Within RPBE//rev-vdW-DF2, the surface step Ti(NH₂)I* + H* → Ti(NH₂)* + HI* on the N/Ti-terminated (100) face of TiN (remark: this method puts whole depositions too far uphill) is found to have a reaction energy (each species adsorbed separately) of 2.61 eV. Within rev-vdW-DF2, the surface reaction Ru(acac)(CO)(ads) → Ru(CO)(ads) + acac(ads) on Ru(101̄1) (acac: acetylacetonate) (remark: this method puts whole depositions too far uphill) is found to have a reaction energy (each species adsorbed separately) of -0.13 eV. the CHNH₂* fragmentation step giving NH₂* + CH* on an Mo(111) slab was studied in optB88-vdW//rev-vdW-DF2 (remark: not checked against measurements), where its reaction energy (each species adsorbed separately) equals -1.24 eV. Within r2SCAN+rVV10//rev-vdW-DF2, SiH₃SiH₂SiH₂* → SiH₃SiH₂* + SiH₂* on Si-terminated NiSi₂(111) (remark: not checked against measurements) is found to have a reaction energy (each species adsorbed separately) of -0.32 eV. Within PBE0-D3(BJ) on r2SCAN+rVV10 geometries, the reaction Si-O + HBr → Si-Br + H-O of one molecule with one Si-O bond in amorphous phosphosilicate with a 1:8 phosphorus-to-silicon atom ratio (represented by Si₃₂P₄O₇₄) (attack at the Si of one SiO4 unit, 1.62 Å bond taken as typical, leaving O shared by 2 Si with a bridging angle of 148°) (remark: the same calculation in r2SCAN+rVV10 missed its lab check on reaction energies; the glass is a bond-switching model) is found to have a reaction energy (from the free gas and the empty glass, negative if favourable) of 1.22 eV. the reaction Ta((CH3)3CN)N* → Ta((CH3)3CN)* + N* on N-terminated ε-TaN(10-11) was studied in optB88-vdW//rev-vdW-DF2 (remark: this method puts whole depositions too far uphill), where its reaction energy (each species adsorbed separately) equals 0.80 eV. the reaction Si(CH3)3(OC(CH3)(CHC(CH3)(O)))* → Si(CH3)2(OC(CH3)(CHC(CH3)(O)))* + CH3* on Ir(111) was studied in rev-vdW-DF2 (remark: not checked against measurements), where its reaction energy (each species adsorbed separately) equals -0.77 eV. formation of cyclo[CH(SiCl₂)CHCHCHCH]* and Cl* from cyclo[CH(SiCl₃)CHCHCHCH]* on the CoSi(100) facet with Co/Si termination was studied in r2SCAN+rVV10//rev-vdW-DF2 (remark: not checked against measurements; the slab's lower magnetic state isn't used), where its reaction energy (each species adsorbed separately) equals -1.20 eV.